First-principles data

With DFT-HSE06, we obtain for W2Te3Se3 (space group P-1, No. 2) (remark: doubtful: it includes the strain energy of another functional's geometry) an E_f of -0.08 eV per atom.

With HSE12, we obtain for a (100)-oriented NiIn2 surface (space group Fddd, No. 70) (7.9 Å thick) a calculated band gap of 0.00 eV.

With DFT-HSE06, we obtain for a neutral Te vacancy (site 1 of 5) in Sn2Ge5Se2Te5 (space group Cm) (42-atom cell, from the pure elements) (remark: doubtful: it includes the strain energy of another functional's geometry) a ΔEf of 2.18 eV.

With TPSSh, we obtain for AgSe3I (space group Pmna) a calculated width of the largest electronic gap close to EF of 2.326 eV and a calculated E_LUMO − E_HOMO of 2.326 eV.